First-principles data

hexagonal NiTe, -1% [0001] uniaxial strain
functional: DFT-PBEsol
theoretical band gap: 0.00 eV